DFT results

Formula & Space group & Functional & Result \\
\hline
Ba4SbTe2Br & I4/mmm & PBEsol & lowest zone-center optical phonon frequency (negative if imaginary) 41.25 cm-1 \\
CuSnTe2 & R-3m & PBEsol & lowest zone-center optical phonon frequency (negative if imaginary) 78.72 cm-1; phonon-limited basal-plane resistivity at 300 K 24.32 uOhm cm; ρc (phonon-limited, 300 K) 21.31 uOhm cm; electron-phonon coupling strength λ 0.516; mean free path le of conduction electrons at 300 K 6.981 nm \\